DFT results

Calculations on the (213) surface plane of BeAg2SiTe4 in I-42m with r2SCAN meta-GGA (remark: may be polar) yield a surface energy of 0.34 J/m².